{"compound": "ordered Hf0.5Zr0.5S2", "space_group": "Cm", "method": "r2SCAN+D3(BJ)", "energy of mixing from ZrS2 and HfS2 in the P63mc structure [meV/atom]": 1.006}